| Formula | Symmetry | Functional | Inelastic lifetime τ of 2 eV electrons in the G0W0 approximation [fs] | G0W0 electron inelastic mean free path at 2 eV [nm] | G0W0 electron inelastic mean free path at 5 eV [nm] | Inelastic lifetime τ of 2 eV holes in the G0W0 approximation [fs] | G0W0 hole inelastic mean free path at 2 eV [nm] |
|---|---|---|---|---|---|---|---|
| A15 Mo3Ge | Pm-3n | G₀W₀@r2SCAN | 9.3 | 3.1 | 0.8 | 15.3 | 4.3 |
| MoSi2-type PdTi2 | - | G₀W₀@r2SCAN | 3.9 | 1.2 | 0.7 | 3.2 | 1.5 |
| Pt5ZnAl2 | Cmmm | G₀W₀@r2SCAN | 11.1 | 10.3 | 3.2 | 10.4 | 2.6 |
| cubic Hf3NaN4 | #221 | G₀W₀@r2SCAN | 7.3 | 7.2 | 1.4 | 14.3 | 4.9 |